{"compound": "reaction Ir(C2H4)2(Cp)* → Ir(C2H4)2* + (Cp)* on Ir(111) precovered with 5.0 O per nm²", "system": "surface cell area 1.61 nm²", "method": "harmonic transition-state theory on optB88-vdW//rev-vdW-DF2", "remark": "the same calculation in rev-vdW-DF2 missed its lab check on clean surfaces' barriers; any barrier to entering the layer is left out; the saddle is mainly another motion than the bond's breaking; may be too fast, as any rise to the separated fragments isn't counted", "common logarithm of the reaction probability per surface collision from the gas phase at 300 °C, layer blocking not included": -4.9}
{"compound": "HCOOH* → HCOO* + H* on Ru(0001) precovered with 1.3 cod nm⁻²", "system": "1.59 nm² cell, cod: 1,5-cyclooctadiene", "method": "harmonic transition-state theory on rev-vdW-DF2", "remark": "this method missed its lab check on clean surfaces' barriers; any barrier to entering the layer is left out", "common logarithm of the reaction probability per surface collision from the gas phase at 300 °C, layer blocking not included": 0.0}
{"compound": "reaction MoCp2Cl2* → Mo(cyclo[CCHCHCHCH])CpCl2* + H* on Mo(110) precovered with 9.1 CO per nm²", "system": "surface cell area 1.75 nm²", "method": "harmonic transition-state theory on RPBE//rev-vdW-DF2", "remark": "any barrier to entering the layer is left out; may be too fast, as any rise to the separated fragments isn't counted", "common logarithm of the reaction probability per surface collision from the gas phase at 300 °C, layer blocking not included": -26.0}
{"compound": "Cl loss from adsorbed SiCl₂ to give SiCl* and Cl* on the Co/Si termination of CoSi(100) after preadsorption of 10.2 O atoms nm⁻²", "system": "surface cell area 1.17 nm²", "method": "harmonic transition-state theory on optB88-vdW//rev-vdW-DF2", "remark": "the same calculation in rev-vdW-DF2 missed its lab check on clean surfaces' barriers; the saddle has no imaginary mode on a rigid slab; the surface itself rearranges; counts from the reactant's rearranged layer; may include a further rebuilding of the surface; any barrier to entering the layer is left out", "common logarithm of the reaction probability per surface collision from the gas phase at 300 °C, layer blocking not included": 0.0}
{"compound": "CH₃OH(ads) → CH₃O(ads) + H(ads) on Rh(111) with 1.3 nm⁻² of preadsorbed hexafluoroacetylacetonate", "system": "1.57 nm² cell, hfac: hexafluoroacetylacetonate", "method": "harmonic transition-state theory on RPBE//rev-vdW-DF2", "remark": "the barrier may be too high, as the path starts above the reactants' lowest state; any barrier to entering the layer is left out", "common logarithm of the reaction probability per surface collision from the gas phase at 300 °C, layer blocking not included": -10.7}